Simulation summary

compound; space group; method; result
orthorhombic KCaMnO4; Fdd2, #43; DFT-r2SCAN; "density 3.13 g cm⁻³; ΔE vs. competing phases 24 meV/atom; cohesive energy of the solid 4.80 eV/atom"
Sr2Fe2O5; I4/mmm; r2SCAN+rVV10; "density 5.10 g cm⁻³; cohesive energy of the solid 5.34 eV/atom"